Calculated properties

According to GGA-PBE, Cd1 Mg1 O6 Zn4 (Cm) has a hole eff. mass (directional harmonic avg.) of 0.518 m_e, a G_VRH of 36.38 GPa, an E_Hill of 99.13 GPa, a Hill-averaged Poisson ratio of 0.362 and a longitudinal wave velocity of the polycrystalline aggregate of 5.658 km/s.
At the GGA-PBE level, Ca1 H6 Os1 Sr1 (F-43m) (remark: doubtful) shows a hole eff. mass (directional harmonic avg.) of 6.206 m_e.
At the DFT-LDA level, S4 Se2 Sn3 (P-1) shows a hole eff. mass (directional harmonic avg.) of 0.678 m_e.
According to WC, Hf1 In2 Mg1 O12 Sc4 (C2) (remark: doubtful) has a hole eff. mass (directional harmonic avg.) of 2.442 m_e.